DFT results

[HSE06] triclinic In3Ga3P2As4 (P1, #1), neutral In-on-As antisite defect (site 1 of 4), calculated in a cell of 24 atoms: calculated ε(lowest unoccupied) − ε(highest occupied) = 0.000 eV